Simulation summary

Within PBE, the TaMo (010) surface [Cmmm, no. 65] (11.7 Å slab) is found to have a surface energy of 2.53 J/m2.
the Rb<sub>2</sub>OsBr<sub>6</sub> (111) surface [Fm-3m, no. 225] (11.9 Å slab) was studied in PBEsol, where its surface energy equals 0.08 J/m2.
Within PET-MAD-S 1.6 (machine-learned potential), the ordered AlP<sub>0.2</sub>As<sub>0.8</sub> (100) surface [Imm2, no. 44] (8.0 Å slab) is found to have a surface energy of 0.85 J/m2.
Within LDA, the (0001) surface of geikielite (MgTiO3) [R-3] (18.5 Å film) (remark: doubtful: it includes the strain energy of another functional's geometry) is found to have a surface energy of 1.28 J/m2.
Within PET-MAD-S 1.6 (machine-learned potential), the (100) surface of MoRuN2 [Pnnm] (4.9 Å film) is found to have a surface energy of 0.92 J/m2.
Within r2SCAN, the (11-20) surface of CuPt-ordered Ga2PAs [R3m] (9.8 Å film) is found to have a surface energy of 0.80 J/m2.
Within SevenNet-l3i5 (machine-learned potential), the B-Ta<sub>2</sub>O<sub>5</sub> (001) surface (8.0 Å slab) is found to have a surface energy of 1.35 J/m2.
Within LDA, the 6H-ZnS (10-10) surface (7.7 Å slab) is found to have a surface energy of 1.02 J/m2.
The (001) surface of zabuyelite (Li2CO3) [C2/c] (8.7 Å film) was studied in RPBE (remark: doubtful: it includes the strain energy of another functional's geometry), where its surface energy equals 0.13 J/m2.
Within PBEsol, the TiVO<sub>4</sub> (100) surface [P-42<sub>1</sub>m, no. 113] (4.6 Å slab) is found to have a surface energy of 0.82 J/m2.
Within r2SCAN, the ordered W<sub>0.75</sub>Mo<sub>0.25</sub>Si<sub>2</sub> (010) surface [Cmmm, no. 65] (11.8 Å slab) is found to have a surface energy of 2.63 J/m2.
Within PBE, the Nb<sub>2</sub>RhGa (110) surface [Pmmm, no. 47] (11.6 Å slab) (remark: doubtful: it includes the strain energy of another functional's geometry) is found to have a surface energy of 1.66 J/m2.
the CdMnSe<sub>2</sub> (11-20) surface [R3m, no. 160] (4.3 Å slab) was studied in PBE, where its surface energy equals 0.27 J/m2.
Within PBEsol, the Nb<sub>2</sub>AlC MAX phase (11-20) surface (7.8 Å slab) (remark: doubtful: it includes the strain energy of another functional's geometry) is found to have a surface energy of 2.96 J/m2.
the rock salt CdTe (110) surface (6.4 Å slab) was studied in LDA (remark: doubtful: it includes the strain energy of another functional's geometry), where its surface energy equals 0.60 J/m2.
Within MACE-MPA-0 (machine-learned potential), the NiAgCu<sub>2</sub> (100) surface [I-4m2, no. 119] (3.7 Å slab) is found to have a surface energy of 1.15 J/m2.